HSE06 ΔSCF on r2SCAN geometries run on amorphous In-Ga oxide (In:Ga = 1:5), Ga atom (neighbours O at 1.81, 1.84, 1.85 and 1.88 Å; nearest metal Ga at 2.99 Å; 2.52 Å from the defect) at interstitial H (charge +1; as a hydroxyl; nearest metals Ga at 2.3 Å, Ga at 2.5 Å, Ga at 2.7 Å, In at 2.9 Å and In at 3.1 Å) (remark: not checked against measurements; a learned potential made the glass; without the cell's charged background, about 0.2 eV higher per unit of positive charge) finished: EB(Ga 2p) − ⟨EB(Ga 2p, defect-free film)⟩ = -0.05 eV
HSE06 ΔSCF on r2SCAN geometries run on amorphous indium gallium oxide with an atomic In:Ga ratio of 2:1, Ga atom (neighbours O at 1.82, 1.86, 1.86 and 1.90 Å; nearest metal Ga at 2.90 Å; 3.57 Å from the defect) at interstitial H (charge +1; as a hydroxyl; nearest metals In at 2.5 Å, Ga at 2.6 Å, In at 2.6 Å, Ga at 2.8 Å and In at 2.8 Å) (remark: not checked against measurements; a learned potential made the glass; without the cell's charged background, about 0.2 eV higher per unit of positive charge) finished: EB(Ga 2p) − ⟨EB(Ga 2p, defect-free film)⟩ = 0.19 eV
r2SCAN ΔSCF run on amorphous gallium zinc oxide with an atomic Ga:Zn ratio of 1:1, Ga atom (with a share of the trapped electrons; neighbours O at 1.81, 1.86 and 1.88 Å; nearest metal Zn at 2.60 Å; 1.24 Å from the defect) at an O vacancy (charge 0; the missing O was bonded to 2 Ga and 1 Zn; nearest metals Ga at 1.2 Å, Ga at 1.6 Å, Zn at 2.1 Å, Zn at 2.8 Å and Ga at 3.2 Å) (remark: not checked against measurements; a learned potential made the glass) finished: EB(Ga 2p) − ⟨EB(Ga 2p, defect-free film)⟩ = -0.33 eV
HSE06 ΔSCF on r2SCAN geometries run on glassy Ga2O3, Ga atom (neighbours O at 1.85, 1.92, 1.92, 1.97 and 2.22 Å; nearest metal Ga at 2.95 Å; 3.56 Å from the defect) at an O vacancy (charge +2; the missing O was bonded to 3 Ga; nearest metals Ga at 1.6 Å, Ga at 2.1 Å, Ga at 2.2 Å, Ga at 3.1 Å and Ga at 3.3 Å) (remark: not checked against measurements; a learned potential made the glass; includes a lasting rearrangement of the glass; without the cell's charged background, about 0.2 eV higher per unit of positive charge) finished: EB(Ga 2p) − ⟨EB(Ga 2p, defect-free film)⟩ = 0.27 eV
HSE06 ΔSCF on r2SCAN geometries run on amorphous In-Ga-Zn oxide (In:Ga:Zn = 1:4:1), Ga atom (with a share of the trapped electrons; neighbours O at 1.96, 1.96 and 1.96 Å; nearest metal In at 2.67 Å; 1.53 Å from the defect) at an O vacancy with one H 2.0 Å away (charge -1; as H on metal; the missing O was bonded to 1 In and 2 Ga; the metals nearest to the vacant site are Ga at 1.5 Å, In at 1.6 Å, Ga at 2.3 Å, Ga at 3.3 Å and Zn at 3.6 Å) (remark: not checked against measurements; a learned potential made the glass; metals trap two of the electrons, and in HSE06 such forms are almost never as stable as charge +1; without the cell's charged background, about 0.2 eV higher per unit of positive charge) finished: EB(Ga 2p) − ⟨EB(Ga 2p, defect-free film)⟩ = 0.20 eV